Calculated properties

DFT-PBEsol gives barium copper oxide (BaCuO2) (space group P3_121) a V/N of 15.8 Å³/atom. DFT-HSE06 predicts that the In_Mg defect (next to 4 Mg and 4 Zr) in intermetallic Mg2ZrRh (space group F-43m) (1 in 16) has a substitution energy of -0.73 eV. DFT-HSE06 predicts that HfTa2Co4Ge2Si2 (space group Immm) has a calculated band gap of 0.00 eV. DFT-PBEsol predicts that the neutral V_Ca defect in intermetallic CaY3Ag4 (space group P4/mmm) (32-atom cell, from the pure elements) has a defect formation enthalpy ΔH_f of 2.29 eV. DFT-r2SCAN gives Ag substituting for Ni (next to 1 Co and 11 Ni) in CoNi8 (space group I4/mmm) (1 in 24) a density of states within about 0.4 eV of the Fermi energy of 1.101 states/eV per atom, a spin polarisation of the electronic states near the Fermi level of -74.89 %, a net magnetic moment of the simulation cell (spin only) of 23.03 μ_B and a largest atomic spin magnetic moment of 2.082 μ_B. LDA (VWN) gives the Au_In defect in NaCl-type InP (1 in 27) (remark: doubtful) a density of states within about 0.4 eV of the Fermi energy of 0.444 states/eV per atom. DFT-PBEsol predicts that the (100) surface plane of potassium thorium gold telluride (K2ThAu2Te4) (space group C2/m) (8.1 Å film) has an E_surf of 0.21 J/m². DFT-r2SCAN gives the (010) surface plane of scandium indium zinc selenide (ScInZnSe3) (space group P2_1/m) (7.7 Å film) an EA of 3.48 eV. r2SCAN+D3(BJ) gives the neutral V_Sc defect (site 2 of 2) in yttrium lutetium scandium oxide (YLuSc2O6) (space group R3) (40-atom cell, from the pure elements) a defect formation enthalpy ΔH_f of 14.46 eV. WC gives the Te_P defect in pyrite-type PtP2 (1 in 32) (remark: doubtful: the k-points may have missed a band edge, or a crossing of bands) a calculated largest spacing between adjacent energy levels near the Fermi level of 0.966 eV. DFT-r2SCAN gives the (100) surface plane of tantalum molybdenum oxide (TaMoO4) (space group I4_1md) (10.3 Å film) an avg. NN distance r_NN of 1.937 Å, a slab thickness between the outermost nuclei of 9.527 Å and a minimum nearest-neighbour distance of 1.846 Å. DFT-r2SCAN predicts that the neutral Se_Ta defect (next to 6 Se) in TaWSe3Te (space group P3m1) (36-atom cell, from the pure elements) (remark: doubtful: it includes the strain energy of another functional's geometry) has a defect formation enthalpy ΔH_f of 3.69 eV.